Computed values

Crystal	Space group	Case	Method	Remark	Result
delta-NbN	-	-	DFT-PBEsol	-	average DOS within approximately ±0.2 eV of the Fermi level 0.502 states/eV per atom
rhombohedral CdZnSeTe	R3m	-	MACE-MPA-0 (machine-learned potential)	-	frequency of the lowest Γ-point optical mode (negative values denote imaginary frequencies) 35.28 1/cm
cubic ThB6	Pm-3m	+1.6% biaxial strain in the (001) plane, other dimensions held	MACE-MPA-0 (machine-learned potential)	without LO-TO splitting	highest optical phonon frequency at Γ 1282 1/cm
cubic PtInGa	F-43m	-	DFT-PBEsol	-	frequency of the lowest Γ-point optical mode (negative values denote imaginary frequencies) 135.0 1/cm
orthorhombic ScNbO4	Cmc21	-	DFT-r2SCAN	doubtful: it includes the strain energy of another functional's geometry	formation energy -3.16 eV/atom
tetragonal Fe2Pt3Ni3	P-4m2	-	MACE-MPA-0 (machine-learned potential)	without LO-TO splitting	highest optical phonon frequency at Γ 239 1/cm
rutile SnO2	-	at 8 GPa	DFT-PBEsol	-	hole eff. mass (directional harmonic avg.) 1.327 m0
monoclinic PbWSe4	P2/m	-	LDA (VWN)	-	average DOS within approximately ±0.2 eV of the Fermi level 0.369 states/eV per atom